First-principles data

r²SCAN+rVV10 predicts that a rearranged NH2- and NH-terminated amorphous Si3N4 surface at an adsorbed HCl coverage of 1.7 nm⁻² (in-plane supercell area: 1.16 nm2) (remark: a rebuilt layer, which a real surface needn't reach; one patch of a glass that a learned potential made) has a valence band maximum of the slab's upper half relative to vacuum of -5.67 eV and a lowest unoccupied eigenvalue of the upper half of the slab, aligned to the vacuum level of -1.20 eV. r²SCAN+rVV10 predicts that formerly bare MgO(100) after exchanging 0.7 O per nm² for F at 2 F per O (in-plane supercell area: 1.41 nm2) has a valence band maximum of the slab's upper half relative to vacuum of -5.85 eV and a lowest unoccupied eigenvalue of the upper half of the slab, aligned to the vacuum level of -1.72 eV. HSE06//r²SCAN+rVV10 predicts that the originally adsorbate-free (111) facet of bixbyite In2O3 after an uptake of 6.8 HBr per nm² (in-plane supercell area: 1.78 nm2) (remark: a rebuilt layer, which a real surface needn't reach) has a valence band maximum of the slab's upper half relative to vacuum of -8.06 eV and a lowest unoccupied eigenvalue of the upper half of the slab, aligned to the vacuum level of -4.89 eV. HSE06//r²SCAN+rVV10 gives the AlN (0001) face bearing NH3 on one in four first-layer Al atoms and NH2 on all the others, once Cl has displaced 1.0 NH2/nm² (in-plane supercell area: 1.00 nm2) (remark: the polar slab has an unscreened field) a valence band maximum of the slab's upper half relative to vacuum of -6.11 eV and a lowest unoccupied eigenvalue of the upper half of the slab, aligned to the vacuum level of -1.03 eV. r²SCAN+rVV10 predicts that HCl/InP(110) (6.1 molecules nm⁻² adsorbed on the clean surface) (in-plane supercell area: 1.47 nm2) (remark: a rebuilt layer, which a real surface needn't reach; this method missed its lab check on level shifts) has a valence band maximum of the slab's upper half relative to vacuum of -6.52 eV and a lowest unoccupied eigenvalue of the upper half of the slab, aligned to the vacuum level of -4.72 eV. HSE06//r²SCAN+rVV10 predicts that bare GaAs(110) (1.35 nm² cell) has a valence band maximum of the slab's upper half relative to vacuum of -5.33 eV and a lowest unoccupied eigenvalue of the upper half of the slab, aligned to the vacuum level of -3.91 eV. r²SCAN+rVV10 gives initially bare Si0.5Ge0.5(100), with buckled dimers (p(2×2)), after adsorbing 8.2 F per nm² (in-plane supercell area: 1.23 nm2) (remark: a rebuilt layer, which a real surface needn't reach; one random arrangement of the alloy; this method missed its lab check on level shifts) a valence band maximum of the slab's upper half relative to vacuum of -6.15 eV and a lowest unoccupied eigenvalue of the upper half of the slab, aligned to the vacuum level of -5.46 eV. r²SCAN+rVV10 gives 4H-SiC(0001), with one H on each top Si atom, after replacing 6.1 H per nm² by F (in-plane supercell area: 0.98 nm2) (remark: on the hexagonally stacked one of this polytype's two terraces; this method missed its lab check on level shifts) a valence band maximum of the slab's upper half relative to vacuum of -7.51 eV and a lowest unoccupied eigenvalue of the upper half of the slab, aligned to the vacuum level of -4.48 eV. r²SCAN+rVV10 predicts that Si(110) bearing one H per top Si atom, following adsorption of 4.8 H per nm² (in-plane supercell area: 1.25 nm2) (remark: a rebuilt layer, which a real surface needn't reach; this method missed its lab check on level shifts) has a valence band maximum of the slab's upper half relative to vacuum of -4.91 eV and a lowest unoccupied eigenvalue of the upper half of the slab, aligned to the vacuum level of -3.61 eV. r²SCAN+rVV10 predicts that hydroxylated rutile SnO2(110), with 4.7 terminal OH and 4.7 bridging OH per nm², after adsorbing 6.2 HCl per nm² (in-plane supercell area: 1.29 nm2) (remark: sensitive to the slab's thickness) has a valence band maximum of the slab's upper half relative to vacuum of -7.81 eV and a lowest unoccupied eigenvalue of the upper half of the slab, aligned to the vacuum level of -6.33 eV. r²SCAN+rVV10 predicts that initially bare a-HfO2 with 7.5 HF adsorbed per nm² (in-plane supercell area: 1.20 nm2) (remark: a rebuilt layer, which a real surface needn't reach; one patch of a glass that a learned potential made) has a valence band maximum of the slab's upper half relative to vacuum of -7.44 eV and a lowest unoccupied eigenvalue of the upper half of the slab, aligned to the vacuum level of -2.97 eV. r²SCAN+rVV10 predicts that the clean p(2×2)-reconstructed Ge(100) surface with asymmetric (buckled) dimers after uptake of 9.4 N atoms/nm² (in-plane supercell area: 1.28 nm2) (remark: a rebuilt layer, which a real surface needn't reach; this method missed its lab check on level shifts) has a valence band maximum of the slab's upper half relative to vacuum of -4.81 eV and a lowest unoccupied eigenvalue of the upper half of the slab, aligned to the vacuum level of -4.00 eV. r²SCAN+rVV10 gives hydroxylated α-Al2O3(0001), with 15.3 bridging OH per nm² (1.37 nm² cell) a valence band maximum of the slab's upper half relative to vacuum of -5.71 eV and a lowest unoccupied eigenvalue of the upper half of the slab, aligned to the vacuum level of -0.57 eV. HSE06//r²SCAN+rVV10 gives hydroxylated wurtzite ZnO(0001), with 5.6 bridging OH per nm², after replacing 3.7 OH per nm² by Br (1.08 nm² cell) (remark: the polar slab has an unscreened field) a valence band maximum of the slab's upper half relative to vacuum of -7.51 eV and a lowest unoccupied eigenvalue of the upper half of the slab, aligned to the vacuum level of -4.50 eV. r²SCAN+rVV10 gives a restructured hexagonal La2O3(0001) surface, hydroxylated with OH groups, onto which 0.8 HF per nm² have been adsorbed (in-plane supercell area: 1.20 nm2) (remark: a rebuilt layer, which a real surface needn't reach) a valence band maximum of the slab's upper half relative to vacuum of -4.78 eV and a lowest unoccupied eigenvalue of the upper half of the slab, aligned to the vacuum level of -0.89 eV. HSE06//r²SCAN+rVV10 predicts that TiO2(110) (rutile, initially clean) + 0.9 HCl(ads) per nm² (in-plane supercell area: 1.15 nm2) (remark: sensitive to the slab's thickness) has a valence band maximum of the slab's upper half relative to vacuum of -8.62 eV and a lowest unoccupied eigenvalue of the upper half of the slab, aligned to the vacuum level of -4.96 eV.